First-principles data

At the r2SCAN+rVV10 level, trigonal Bi₄Sn₂AuNi (No. 156) shows a net magnetic moment μ of 0.00 μ_B/atom.
According to DFT-r2SCAN, monoclinic Al₂CaF₈ (No. 11) has a net magnetic moment μ of 0.00 μ_B/atom.
According to r2SCAN+rVV10, orthorhombic Mg₃O₂Se (No. 44) has a net magnetic moment μ of 0.00 μ_B/atom.
According to DFT-r2SCAN, tetragonal MoTa₂C₂ (No. 129) has a net magnetic moment μ of 0.00 μ_B/atom.
According to r2SCAN+rVV10, monoclinic MoWZrO₇ (No. 12) (remark: the magnetic order is undecided) has a net magnetic moment μ of 0.00 μ_B/atom.
At the DFT-r2SCAN level, monoclinic RuAu₂O₆ (No. 12) shows a net magnetic moment μ of 0.00 μ_B/atom.
According to r2SCAN+rVV10, monoclinic IrBiO₃ (No. 15) (remark: the magnetic order is undecided) has a net magnetic moment μ of 0.01 μ_B/atom.
At the DFT-r2SCAN level, rhombohedral Pd₁₂Co₃Ti₄Sc (No. 160) (remark: the magnetic order is undecided) shows a net magnetic moment μ of 0.16 μ_B/atom.